Simulation summary

When C<sub>14</sub>H<sub>12</sub>ClIN<sub>2</sub>O<sub>3</sub> (No. 2) is calculated with r2SCAN+rVV10, the m<sub>h</sub>* (3° from a) is 3.6 mₑ and the effective hole mass along a direction 5 degrees from the crystallographic b axis is 15 mₑ.

We ran r2SCAN+U+rVV10 on Br<sub>6</sub>KMoNa (No. 163) and found that its effective mass of holes in the a–b plane is 3.3 mₑ and its effective mass of holes in the c direction is 2.3 mₑ.

We ran r2SCAN+rVV10 on At<sub>2</sub>Zn (No. 137) and found that its effective mass of holes in the a–b plane is 0.78 mₑ and its effective mass of holes in the c direction is 2.6 mₑ.

We ran r2SCAN+U on As<sub>2</sub>O<sub>8</sub>SrV (No. 12) and found that its b-axis hole mass m<sub>h</sub>,b is 3.5 mₑ and its m<sub>h</sub>* (3° from a*) is 15 mₑ.

We ran r2SCAN+rVV10 on ordered K<sub>2.5</sub>Li<sub>0.5</sub>Bi (No. 194) and found that its effective mass of holes in the a–b plane is 2.4 mₑ and its effective mass of holes in the c direction is 11 mₑ.

When Na<sub>3</sub>Se<sub>4</sub>U (No. 65) is calculated with r2SCAN+rVV10, the b-axis hole mass m<sub>h</sub>,b is 2.4 mₑ, the effective mass of holes in the c direction is 4.3 mₑ and the m<sub>h</sub>* along a is 4.6 mₑ.

When As<sub>4</sub>ClFrO<sub>6</sub> (No. 191) is calculated with r2SCAN+rVV10, the effective mass of holes in the a–b plane is 1.0 mₑ.

We ran DFT-r2SCAN on double perovskite Ca<sub>2</sub>MgO<sub>6</sub>Te and found that its m<sub>h</sub>* (11° from a) is 4.3 mₑ, its hole mass 11° off the ab-plane normal is 6.4 mₑ and its b-axis hole mass m<sub>h</sub>,b is 6.5 mₑ.

We ran r2SCAN+rVV10 on H<sub>6</sub>N<sub>4</sub>O<sub>4</sub>Pd (No. 2) and found that its m<sub>h</sub>* (15° from a) is 3.8 mₑ, its hole mass 20° off the ab-plane normal is 9.6 mₑ and its hole effective mass m<sub>h</sub>* at 21° from the b* axis is 25 mₑ.

When Co<sub>2</sub>Cr<sub>8</sub>CuFeS<sub>16</sub> (No. 160) is calculated with DFT-r2SCAN, the effective mass of holes in the a–b plane is 0.64 mₑ and the effective mass of holes in the c direction is 1.2 mₑ.

When Rb<sub>4</sub>Mo<sub>5</sub>O<sub>15</sub>(SeO<sub>3</sub>)<sub>2</sub>·2H<sub>2</sub>O (No. 5) is calculated with DFT-r2SCAN, the effective mass of holes in the c direction is 9.2 mₑ.

When Li3CuNb4O12 (P1) is calculated with DFT-r2SCAN, the m<sub>h</sub>* (2° from a) is 3.4 mₑ and the hole effective mass along a direction 26° from [01−1] is 44 mₑ.

When F<sub>6</sub>KRbRh (No. 156) is calculated with DFT-r2SCAN, the effective mass of holes in the a–b plane is 10 mₑ.

We ran DFT-r2SCAN on C<sub>3</sub>S<sub>3</sub>Sc<sub>2</sub>Y<sub>4</sub> (No. 15) and found that its hole effective mass perpendicular to the ab plane is 0.46 mₑ, its m<sub>h</sub>* along a is 0.55 mₑ and its b-axis hole mass m<sub>h</sub>,b is 0.55 mₑ.

When Cl<sub>4</sub>CoLiNa (No. 5) is calculated with r2SCAN+U+rVV10, the effective mass of holes at 16° to the c-axis is 2.5 mₑ, the m<sub>h</sub>* (16° from a*) is 3.9 mₑ and the b-axis hole mass m<sub>h</sub>,b is 4.9 mₑ.

We ran r2SCAN+rVV10 on BaCdBiF (P4/nmm) and found that its effective mass of holes in the a–b plane is 0.27 mₑ.